First-principles data

Calculations on the Pt-Pd-Au compound Pt4PdAu (No. 123) with vdW-DF2 yield a DOS near EF (about ±0.2 eV) of 1.450 states/eV per atom. With LDA, we obtain for the (11-20) surface of YZrPSe (R3m) (7.5 Å film) a DOS near EF (about ±0.2 eV) of 0.561 states/eV per atom. With r²SCAN, we obtain for the Nb-W-Mo compound NbW3Mo (No. 42) a DOS near EF (about ±0.2 eV) of 0.414 states/eV per atom. With r²SCAN, we obtain for the (110) face of Nb-Au compound NbAu (No. 123) (6.0 Å thick) a DOS near EF (about ±0.2 eV) of 0.956 states/eV per atom. With PBEsol, we obtain for the (110) face of yttrium neptunium antimonide YNpSb2 (No. 123) (6.1 Å thick) a DOS near EF (about ±0.2 eV) of 2.008 states/eV per atom, an electron spin polarization in an energy window around EF of 96.96 % and a maximum atom-resolved spin moment of 3.682 Bohr magnetons. Calculations on the (100) face of Ca-Pt-Au-Al compound CaPtAuAl2 (No. 129) (8.6 Å thick) with r²SCAN (remark: doubtful) yield a DOS near EF (about ±0.2 eV) of 0.554 states/eV per atom. Calculations on the (110) face of Ca-Sc-Ga compound CaSc4Ga5 (No. 123) (7.1 Å thick) with r²SCAN+D3(BJ) (remark: doubtful) yield a DOS near EF (about ±0.2 eV) of 0.758 states/eV per atom. Calculations on the titanium tin antimonide Ti6SnSb2 (No. 189) with HSE06 yield a DOS near EF (about ±0.2 eV) of 0.335 states/eV per atom. With r²SCAN+SOC, we obtain for the Mg-Au-Ag compound Mg2AuAg (No. 225) a DOS near EF (about ±0.2 eV) of 0.262 states/eV per atom and a mean Fermi speed of 12.67 10⁵ m/s. With r²SCAN+SOC, we obtain for the (110) face of Ti-Nb compound TiNb (No. 139) (4.9 Å thick) a DOS near EF (about ±0.2 eV) of 1.230 states/eV per atom. With r²SCAN+SOC, we obtain for the (100) face of Ag-Zn compound Ag4Zn5 (No. 139) (8.2 Å thick) a DOS near EF (about ±0.2 eV) of 0.317 states/eV per atom. Calculations on the (100) face of calcium aluminum fluoride Ca2AlF8 (No. 12) (8.8 Å thick) with HSE06 yield a DOS near EF (about ±0.2 eV) of 0.493 states/eV per atom. With optPBE-vdW, we obtain for the (110) face of Ti-Ni-Ga compound TiNi2Ga (No. 123) (6.4 Å thick) (remark: doubtful) a DOS near EF (about ±0.2 eV) of 0.891 states/eV per atom. Calculations on the (110) face of iridium platinum silicide IrPtSi (No. 216) (9.9 Å thick) with vdW-DF yield a DOS near EF (about ±0.2 eV) of 0.444 states/eV per atom. Calculations on a freestanding sheet of tungsten tin sulfide WSnS4 (No. 59) (4-layer slab) with HISS yield a DOS near EF (about ±0.2 eV) of 0.175 states/eV per atom. Calculations on a slab model of the (10-10) surface of titanium cobalt germanide TiCoGe (about 10 Å thick, orientation given in the ordered crystal's axes, with palladium in place of the outermost cobalt) with PBEsol yield a DOS near EF (about ±0.2 eV) of 0.874 states/eV per atom. Calculations on the (010) face of Hf-Co-Ga compound Hf2Co4Ga3 (No. 12) (4.3 Å thick) with PBEsol yield a DOS near EF (about ±0.2 eV) of 0.719 states/eV per atom and a maximum atom-resolved spin moment of 0.000 Bohr magnetons. With HSE06, we obtain for the (010) face of Fe2YLaCGe2 (No. 8) (6.0 Å thick) a DOS near EF (about ±0.2 eV) of 0.327 states/eV per atom, an electron spin polarization in an energy window around EF of 38.84 % and a maximum atom-resolved spin moment of 2.349 Bohr magnetons. Calculations on the (100) face of Sc2La2Ge2N (No. 139) (10.9 Å thick) with PBEsol yield a DOS near EF (about ±0.2 eV) of 0.754 states/eV per atom. With r²SCAN+SOC, we obtain for the (110) surface of TiWN (I41md) (7.4 Å film) a DOS near EF (about ±0.2 eV) of 0.705 states/eV per atom. With HSE06, we obtain for the (10-10) surface of La2Zn6Ge3 (P-62m) (19.7 Å film) a DOS near EF (about ±0.2 eV) of 0.194 states/eV per atom. With HSE06, we obtain for a slab model of the (10-10) surface of Mg-Sc-Cu compound MgScCu2 (about 11 Å thick, orientation given in the ordered crystal's axes, with gold in place of the outermost copper) a DOS near EF (about ±0.2 eV) of 0.514 states/eV per atom. Calculations on a slab model of the (001) surface of Ag-In compound Ag2In (~12 Å thick ({0001} of the parent hexagonal lattice), outermost In replaced by Au) with BEEF-vdW (remark: doubtful) yield a DOS near EF (about ±0.2 eV) of 0.374 states/eV per atom. With r²SCAN+SOC, we obtain for ZrPo (P63/mmc) a DOS near EF (about ±0.2 eV) of 0.336 states/eV per atom.